Simulation summary

a free-standing (100) film of 4 cation layers cut from polar orthorhombic (Pca21) Hf0.5Zr0.5O2, polar axis c, Hf and Zr in alternate planes, bare
functional: r²SCAN+rVV10
remark: this method missed its lab check; it may have no barrier to the lower form; only metastable
(d_1,2 − d_bulk)/d_bulk for cation planes numbered from the +P face: 1.4 %
(d_2,3 − d_bulk)/d_bulk for cation planes numbered from the +P face: 1.8 %
(d_3,4 − d_bulk)/d_bulk for cation planes numbered from the +P face: 2.0 %

a free-standing (011) film of 12 cation layers cut from polar orthorhombic (Pca21) HfO2, polar axis c, with 3 H2O taken up on each face and 1 × (H⁺ taken off on the positive face and H⁺ added on the negative face) per 37 Å² cell
functional: r²SCAN+rVV10
remark: not checked against measurements
(d_1,2 − d_bulk)/d_bulk for cation planes numbered from the +P face: -6.1 %
(d_2,3 − d_bulk)/d_bulk for cation planes numbered from the +P face: 2.8 %
(d_3,4 − d_bulk)/d_bulk for cation planes numbered from the +P face: -1.0 %
(d_4,5 − d_bulk)/d_bulk for cation planes numbered from the +P face: 0.3 %
(d_5,6 − d_bulk)/d_bulk for cation planes numbered from the +P face: -0.3 %
(d_6,7 − d_bulk)/d_bulk for cation planes numbered from the +P face: 0.1 %